Calculated properties

Q: What does r²SCAN+rVV10 give for a theta-Al2O3 (001) slab model (space group C2/m, 6 cation layers, no substrate) (11.8 × 2.9 × 5.6 Å cell setting, bare surfaces, lateral lattice parameters relaxed, areas from the unrelaxed slab) (remark: not checked against measurements)?
A: The energy of the crystal that it was cut from relative to the bulk α (corundum, R-3c) phase is 76.9 meV per cation.